monoclinic Mg2ZnO3 in P21/m by r²SCAN+rVV10 → heat of formation -2.55 eV/atom
cubic IrRh7 in Fm-3m by HSE06 → heat of formation 0.00 eV/atom
trigonal Ge3S2Se2Te2 in P3m1 by rev-vdW-DF2 → heat of formation -0.12 eV/atom
cubic AgAuSn in F-43m by SCAN → heat of formation -0.11 eV/atom
AgAuGa8 in C222 by PBEsol → heat of formation -0.04 eV/atom
SrPdCuGe2 in I-4m2 by r2SCAN → heat of formation -0.56 eV/atom
AgAlPbTe4 in I-4 by HSE06 (remark: doubtful: it includes the strain energy of another functional's geometry) → heat of formation -0.29 eV/atom
Al2In6P2Sb5As in Cm by PET-OMAD-S (machine-learned potential) → heat of formation -0.12 eV/atom
AlNb2Mo in Immm by PET-OMat-S (machine-learned potential) → heat of formation -0.13 eV/atom
trigonal B2NP in P3m1 by optB88-vdW (remark: doubtful: it includes the strain energy of another functional's geometry) → heat of formation 0.01 eV/atom
orthorhombic Zn3Ge in Immm by r2SCAN → heat of formation 0.18 eV/atom
tetragonal WRu3CoSi5 in P4mm by HSE06 → heat of formation -0.45 eV/atom